m-ZrO2(-111) fluorinated to 18.0 F per nm², ligand transfer F* + SiCl3(CH3) → Cl* + SiFCl2(CH3), which hands Cl to a top Zr atom (originally bonded to 5 F and 3 O), 1.33 nm² cell
functional: HSE06-D3(BJ)//r2SCAN+rVV10
remark: not checked against measurements; the starting site has a lower form; the surface is metastable, as it has a lower form
adsorption energy before reaction (negative if bound): -0.64 eV
reaction energy (from the separated reactants to the separated products): -0.14 eV
reaction energy (from the separated reactants to the adsorbed products, before desorption): -0.37 eV
desorption energy of the gaseous product: 0.23 eV

Ga2O3 in the amorphous state, Ga atom (bonded to 4 O; to 5 O without the defect; 2.47 Å from the defect) at an O vacancy (charge +2; the missing O was bonded to 4 Ga; nearest metals Ga at 2.1 Å, Ga at 2.2 Å, Ga at 2.3 Å, Ga at 2.5 Å and Ga at 3.4 Å)
functional: HSE06 on r2SCAN geometries
remark: such values missed their lab check; a learned potential made the glass
quadrupole coupling C_Q of ⁷¹Ga: -23.3 MHz

HfO2 (Pca21), C on O's site next to N on O's site, charge 0, spin 1/2, on the O site with 4 Hf at a mean 2.18 Å and the O site with 4 Hf at a mean 2.18 Å, about C1 symmetry, nucleus: N with 1 C at 1.45 Å and 4 Hf at 2.13 to 2.53 Å, part of the defect, 1.45 Å from the atom with the most spin
functional: DD-PBE0 on HSE06 geometries
remark: the electron may be partly the host's own; the sign means little, as η is near 1
quadrupole coupling eQVzz/h of ¹⁴N: -2.72 MHz

zircon-type ZrSiO4, oxygen–silicon divacancy, charge -1, spin 1/2, about C1 symmetry, nucleus: Zr with 8 O at 2.07 to 2.28 Å, 2.07 Å from the atom with the most spin
functional: DD-PBE0 on HSE06 geometries
remark: this charge is never the stable one; the isotropic part is numerically unsure by about 3 MHz; the isotropic part lacks core polarization
isotropic ⁹¹Zr hyperfine coupling a: 2.65 MHz

α-quartz SiO2(10-10) carrying 7.6 nm⁻² of vicinal silanols, Al atom (in C2H6Al; bonded to 2 C, and to 2 O of the surface) of the adsorbed product of the step O-H* + AlMe3 → O-AlMe2* + CH4, coverage 0.76 per nm²
functional: HSE06 ΔSCF on r2SCAN+rVV10 geometries
remark: its lab check passed, but had no case like this; its calibration, in a metal, may not carry over; the product may have lower forms
core-level Al 2p3/2 binding energy (from the vacuum level of the adsorbate-free surface, calibrated to one measured line): 78.85 eV

Al3Nb (I4/mmm), interstitial Cl (Cl_i) diffusion, at the highest saddle for diffusion in three dimensions, Cl next to 3 Al and 2 Nb, host Al displaced off the lattice sites
functional: r2SCAN
Bader charge of Cl: -1.37 e
Bader volume of Cl: 17.2 Å³

aqueous-phase scission of the aluminum–oxygen bond in AlCl2(H2O)-OAl(OH)2(H2O) (a molecular model for Al2O3) by HCl, 3 further explicit waters, etchant at 1 mol/L, its parts already together, a path on which the metal first binds the new group
functional: PBE0-D3(BJ)/SMD//B3LYP-D4
remark: this method missed its lab check; includes the metal's uptake of water; the metal may hold too few waters; forms with a further bridge, which can be much lower, were left out
Gibbs energy of the reactant complex relative to the separated reactants (25 °C): -39.8 kJ/mol
Gibbs energy of the first transition state relative to the separated reactants (Al-Cl forms and H transfer, 25 °C): -7.9 kJ/mol
Gibbs energy of the intermediate relative to the separated reactants (with the bond whole and a new group other than water on the metal, 25 °C): -15.1 kJ/mol
Gibbs energy of the second transition state relative to the separated reactants (Al-O breaks, 25 °C): 28.2 kJ/mol
Gibbs energy of the product complex relative to the separated reactants (25 °C): 3.6 kJ/mol

diamond (C), divacancy (V2), net spin 0 μB at charge +2 and 1 μB at charge +1
functional: HISS
remark: such values missed their lab check
emission width at 0 K (electron capture at charge +2): 0.24 eV

Si0.5Ge0.5(100) slab with one Si-bound OH and one Ge-bound H per dimer, alternating between the two sides of the row, surface Si atom (bonded to 2 Si and Ge, and to F of the adsorbate; 3.0 Å below the adsorbate-free surface's top heavy atom) beside reacted SF6 (split into F4S (with no bond to the surface) and 2 × F (on Si)), coverage 0.82 per nm²
functional: HSE06 ΔSCF on r2SCAN+rVV10 geometries
remark: its lab check passed, but had no case like this; one random arrangement of the alloy; other products may be lower
core-level Si 2p3/2 binding energy (from the vacuum level of the adsorbate-free surface, calibrated to one measured line): 104.88 eV
core-level Si 2p3/2 binding-energy shift (relative to the substrate's own line): 1.14 eV

Nb (Im-3m), Cr_Nb at the unstable stacking fault along the 1/2[1-11] slip path on (110)
functional: r2SCAN
Bader charge of Cr (on the site nearest the fault plane): -0.24 e
distance from Cr to its nearest atom (on the site nearest the fault plane): 2.758 Å
Bader charge of Cr (far from the fault): -0.20 e
distance from Cr to its nearest atom (far from the fault): 2.842 Å
relaxation volume (far from the fault): -3.8 Å³

NiSi (Pnma), MnP-type structure, axes b < a < c, in uniaxial strain normal to (001), lateral lattice held
functional: r2SCAN
remark: past the first instability in r2SCAN
volume change (at 12% tensile strain): 12.0 %
volume change (at 15% tensile strain): 15.0 %
volume change (at 18% tensile strain): 18.0 %
volume change (at 18.8% tensile strain): 18.7 %
volume change (at 19.5% tensile strain): 19.5 %

c-BN, B-site Be complexed with a B monovacancy, in its lowest form at each charge
functional: HSE06
remark: the spin is unsure; the pair may not be bound; not checked against measurements
transition level above the valence band top at a hydrostatic volume change of -1.5% (0/-1): 0.912 eV
transition level above the valence band top at a hydrostatic volume change of +1.5% (0/-1): 0.965 eV
transition level above the valence band top at -2% biaxial strain in the (001) plane in the most favourable orientation (0/-1): 0.821 eV
transition level above the valence band top at +2% biaxial strain in the (001) plane in the most favourable orientation (0/-1): 0.830 eV
transition level above the valence band top at -1% strain under uniaxial stress along [110] in the most favourable orientation (0/-1): 0.905 eV
transition level above the valence band top at +1% strain under uniaxial stress along [110] in the most favourable orientation (0/-1): 0.921 eV